DFT results

When the reaction MoOCl4 → MoOCl3* + Cl* at a full inhibitor layer of acetic acid (bound by AcOH → C2H3O* + O* + ½ H2; 3.9 per nm²) on bare molybdenum(110) (cell footprint 1.54 nm²) is calculated with r2SCAN+rVV10 (remark: not checked against measurements; from a constrained structure, not a true saddle), the ETS relative to the separated reactants is -2.22 eV. When the reaction O-H* + MoCl5 → O-MoCl4* + HCl at a full inhibitor layer of butyl(dimethylamino)dimethylsilane (bound by SiMe2(nBu)(NMe2) + H* → SiC6H15* + C2H7N; 2.1 per nm²), less one molecule per cell, on amorphous SiO2 surface with an OH density of 4.1 nm⁻² (cell footprint 1.45 nm²) is calculated with rev-vdW-DF2//r2SCAN+rVV10 (remark: not checked against measurements; one patch of a glass that a learned potential made; the slab has a lower form), the ETS relative to the separated reactants is 0.09 eV, the Ea from the adsorbed state is 0.72 eV, the shift of the transition-state energy by the inhibitor, inhibited less uninhibited surface, each at its best site is 0.40 eV, the adsorbed-product state energy with respect to the isolated reactants is -0.51 eV and the overall energy change of reaction from isolated reactants to isolated products is -0.18 eV. We ran rev-vdW-DF2//r2SCAN+rVV10 on the reaction N-H* + MoO2Cl2 → N-MoO2Cl* + HCl at a full inhibitor layer of butyltrihydroxysilane (bound by Si(nBu)(OH)3 + NH2* → SiC4H11O3* + NH3; 3.4 per nm²), less one molecule per cell, on a-Si3N4 with an areal density of 4.3 per nm² for NH2 and 4.3 per nm² for NH (cell footprint 1.16 nm²) (remark: not checked against measurements; an unconfirmed saddle; its edge-sharing tetrahedra may be unusually reactive; one patch of a glass that a learned potential made; the reference layer relaxed to a lower form; the slab has a lower form) and found that its ETS relative to the separated reactants is -0.79 eV and its Ea from the adsorbed state is 0.30 eV. When the reaction La-O + NH3 → La-NH2 + H-O of one molecule with one La-O bond in LaAlO3 (amorphous) (one bond selected for low ETS, r = 2.28 Å, CN(attacked La) = 6 O, CN(leaving O) = 3 La, θ(La–O–La) = 103° and 114° relative to the bond) is calculated with PBE0-D3(BJ) on r2SCAN+rVV10 geometries (remark: barely checked against measurements; a learned potential made the glass; other bonds change too; probably about 0.2 eV too low, to judge by coupled cluster on molecules; the search is unsure in glasses with a metal; the attacked bond doesn't fully break), the E(TS) − E(free molecule) − E(empty glass) is -0.44 eV and the energy barrier relative to the most stable pre-reaction complex at the bond is 0.56 eV. When the reaction [C2H5S]* + Ru(EtCp)2 → EtCp* + [C2H5S]Ru(EtCp) (Ru(EtCp)2 = bis(ethylcyclopentadienyl)ruthenium) at a full inhibitor layer of ethanethiol (bound by EtSH → C2H5S* + ½ H2; 6.1 per nm²), less one molecule per cell, on bare copper(111) (cell footprint 1.48 nm²) is calculated with rev-vdW-DF2//r2SCAN+rVV10 (remark: not checked against measurements; a lower path may exist; from a constrained structure, not a true saddle), the ETS relative to the separated reactants is 3.53 eV and the Ea from the adsorbed state is 4.22 eV. When the reaction P=O + H2O → P(OH)-OH of one molecule with one P=O bond in BPSG with an atomic ratio B:P:Si = 3:2:14 (modeled as Si28B6P4O75) (at one 1.45 Å bond picked as typical, with the attacked P bonded to O at 1.45, O at 1.57, O at 1.57 and O at 1.58 Å, and the double bond's O to P at 1.45 Å, the 1st of 2 such) is calculated with PBE0-D3(BJ) on r2SCAN+rVV10 geometries (remark: barely checked against measurements; the glass is a bond-switching model; probably about 0.2 eV too low, to judge by coupled cluster on molecules), the E(TS) − E(free molecule) − E(empty glass) is 1.03 eV. When the reaction Hf(NMe2)4 → HfC8H24N4(H)* (in which the surface's O-H bond parts, with what it took from the surface in brackets; Hf(NMe2)4 = tetrakis(dimethylamido)hafnium) at a full inhibitor layer of methanethiol (bound by MeSH + OH* → CH3S* + H2O; 3.3 per nm²) on amorphous HfO2 surface with an OH density of 6.7 nm⁻² (cell footprint 1.19 nm²) is calculated with HSE06-D3(BJ)//r2SCAN+rVV10 (remark: not checked against measurements; from a constrained structure, not a true saddle; one patch of a glass that a learned potential made), the ETS relative to the separated reactants is -1.35 eV and the shift of the transition-state energy by the inhibitor, inhibited less uninhibited surface, each at its best site is 1.13 eV. We ran r2SCAN+rVV10 on the reaction [C6H6N]* + Ru(tmm)(CO)3 → [C6H6N]Ru(tmm)(CO)2* + CO (Ru(tmm)(CO)3 = tricarbonyl(trimethylenemethane)ruthenium) at a full inhibitor layer of aniline (bound by aniline + OH* → C6H6N* + H2O; 3.9 per nm²) on amorphous Ta2O5 surface with an OH density of 4.7 nm⁻² (cell footprint 1.27 nm²) (remark: not checked against measurements; one patch of a glass that a learned potential made; the slab has a lower form) and found that its ETS relative to the separated reactants is 1.91 eV, its Ea from the adsorbed state is 2.47 eV, its adsorbed-product state energy with respect to the isolated reactants is 1.91 eV and its overall energy change of reaction from isolated reactants to isolated products is 1.92 eV.